Calculated properties

HSE06 predicts that the Va_S⁰ defect (next to 2 Hf and 1 Sn) in Hf2 Mo1 S8 Sn1 (space group #12) (supercell size: 24 atoms) (remark: doubtful: a missing or small moment may come from starting with too little spin, or none) has a density of states within about 0.4 eV of the Fermi level of 0.267 states/eV per atom.

r²SCANh predicts that the In_Ga⁰ defect in F6 Ga1 In2 Na1 (space group #225) (supercell size: 40 atoms) has a calculated widest gap near the Fermi level of 3.833 eV and a calculated gap between filled and empty levels of 3.833 eV.

r²SCAN gives the (001) surface of TaPd2Au6 (space group C2/m) (12.2 Å film) a work function of 4.89 eV.

HSE06 predicts that the Ag_Si defect (site 2 of 5) in 15R-silicon carbide (1 in every 20 substituted) (remark: doubtful) has a net spin moment of the cell of 0.500 μB and a largest spin moment on one atom of 0.128 μB.

Measurements on LiNbO3 (R3c) find a band gap of 4.0 eV (approximate value). GW (G0W0@PBEsol) gives ilmenite-type LiNbO3 (space group R-3) a calculated widest gap near the Fermi level of 5.808 eV and a calculated gap between filled and empty levels of 5.808 eV.

HSE06 gives the Cd_In defect (site 2 of 2) in Cl6 In2 K1 Y1 (space group #146) (1 in every 6 substituted) a lattice constant a of 7.709 Å, a lattice constant c of 19.75 Å, a mean distance from the doped site to its 6 nearest neighbours of 3.095 Å and a change in volume per atom of -1.187 %.

HSE06 predicts that a (100)-oriented surface of Cr1 K1 Li1 O4 (space group #82) (thickness t = 5.5 Å) has a surface energy of 0.15 J/m².

r²SCAN+D3(BJ) gives a sheet of SbSeCl (space group C2/m) (2 layers) a hole mass (harmonic mean over directions) of 0.650 m_e.

EAM (force field) predicts that Ti2MoWAg6Al6 (space group Fmmm) has a transverse speed of sound in a polycrystal of 1.905 km/s and an elastic Debye temperature of 247.9 K.

r²SCAN predicts that C27 Nb2 Si25 (space group #119) (dopant pair: middle) (remark: doubtful: the moment doesn't fit the electron count, so bands are partly filled on this k-mesh) has a net spin moment of the cell of 0.666 μB and a largest spin moment on one atom of 0.159 μB.

r²SCAN+D3(BJ) gives a neutral La vacancy in BaLa2O4 (space group Cmcm) (28-atom cell, from the pure elements) a defect formation energy of 12.52 eV.

HSE06 predicts that S substituting for O (site 2 of 4) in SrBi2O4 (space group C2/m) (1 in 16) has a calculated widest gap near the Fermi level of 3.582 eV and a calculated gap between filled and empty levels of 3.582 eV.

HSE06 gives the (110) surface of Y3Cu4Si2 (space group C2/m) (7.6 Å film) a calculated band gap of 0.00 eV.

r²SCAN+D3(BJ) gives an atomically thin sheet of Mo3 S5 Se5 Ta2 (space group #8) (layer count 2) a cleavage energy of 0.50 J/m².

TM predicts that Ba1 Nb3 O6 Ta1 (space group #139) (remark: doubtful: it includes the strain energy of another functional's geometry) has an energy of mixing from BaNb4O6 and BaTa4O6 in the P4/mmm structure of -5.538 meV/atom.

HSE03 gives Ge substituting for Al (next to 1 Ni and 7 Ru) in Ru6NiAl7 (space group R-3) (1 in 14) a density of states within about 0.4 eV of the Fermi level of 0.371 states/eV per atom.